* monoclinic Ge2O8SnZn2 (C2/m, No. 12): DFT-LDA (remark: doubtful: it includes the strain energy of another functional's geometry) energy of mixing from Zn2Ge3O8 and Zn2Sn3O8 in the C2/m structure 21.00 meV/atom